N on O's site next to a vacancy of Al in θ-Al2O3 (C2/m) (charge +3, spin 1/2, on the Al site with 4 O at a mean 1.77 Å and the O site with 3 Al at a mean 1.83 Å, about Cs symmetry, nucleus: N with 3 O at 1.32 to 1.34 Å, part of the defect and with the most spin) was studied in HSE06, where its principal component of A(¹⁴N) with the smallest absolute value equals 91.9 MHz, its ¹⁴N A-tensor eigenvalue of intermediate magnitude equals 92.6 MHz, its ¹⁴N hyperfine A-tensor eigenvalue with the largest absolute value equals 188 MHz and its part of the ¹⁴N hyperfine constant a_iso due to core-electron spin polarization equals -29.5 MHz. Rh on Zn's site in wurtzite ZnO (P63mc) (neutral, 3 unpaired electrons, 1e20 defects/cm³, averaged over directions) was studied in HSE06 (partly with r2SCAN force constants) + T-matrix and Boltzmann transport (remark: the same calculation in r2SCAN missed its lab check; leaves out scattering by the defect's spin or reorientation), where its lattice thermal conductivity at 300 K with a boundary scattering length of 20 nm equals 9.55 W/m-K, its lattice thermal conductivity at 300 K with a boundary scattering length of 100 nm equals 17.0 W/m-K and its lattice thermal conductivity at 300 K with a boundary scattering length of 1000 nm equals 26.2 W/m-K. Within r2SCAN, one additional C atom incorporated in an amorphous Ti₄₇N₃₃O₂₀ matrix (lowest-energy site, averaged over cells) (remark: a most stable site has a host atom moved to another place, and a lower one may have been missed; a learned potential made the glass) is found to have a C–host nearest-neighbor distance of 2.05 Å and a CN of C of 6. An In atom (with a share of the trapped electrons; neighbours O at 2.18, 2.25, 2.25, 2.37 and 2.42 Å; nearest metal Ga at 2.65 Å; 5.7 Å from the defect) at interstitial H (charge -1; as a hydroxyl; nearest metals Ga at 2.3 Å, Ga at 2.4 Å, In at 2.7 Å, In at 2.8 Å and In at 3.0 Å) in amorphous oxide with a metal composition of In:Ga:Zn = 2:3:1 was studied in r2SCAN (remark: a learned potential made the glass; metals trap two of the electrons, and in HSE06 such forms are almost never as stable as charge +1; includes a lasting rearrangement of the glass), where its increase in s-electron count within the atomic sphere relative to the same atom without the defect equals 0.10.